CH3CH(CH3)CH(CH3)CH3* dissociation to CH3CH(CH3)C(CH3)CH3* + H* at the (10-11) surface of ruthenium was studied in RPBE//rev-vdW-DF2, where its energy of the activated complex relative to the reactant in the gas phase equals 1.43 eV.
Within optB88-vdW//rev-vdW-DF2, HBr* → Br* + H* on Br-precovered Mo(110) (3.6 Br atoms/nm²) (1.12 nm² surface supercell) (remark: the same calculation in rev-vdW-DF2 missed its lab check on clean surfaces' barriers; any barrier to entering the layer is left out; the saddle is mainly another motion than the bond's breaking) is found to have an energy of the activated complex relative to the reactant in the gas phase of -0.51 eV.
Within RPBE//rev-vdW-DF2, the reaction Ir(C2H4)2(acac)* → Ir(C2H4)(acac)* + C2H4* on Ir(211) precovered with 4.4 Al per nm² (1.82 nm² cell, acac: acetylacetonate) (remark: DFT didn't follow the whole path) is found to have an energy of the activated complex relative to the reactant in the gas phase of -0.28 eV.
the reaction Rh(cod)(Cp)* → Rh(cyclo[CCHCHCHCH])(cod)* + H* on Rh(111) precovered with 1.3 (Cp) per nm² (1.57 nm² cell, cod: 1,5-cyclooctadiene) was studied in RPBE//rev-vdW-DF2 (remark: any barrier to entering the layer is left out), where its energy of the activated complex relative to the reactant in the gas phase equals 1.06 eV.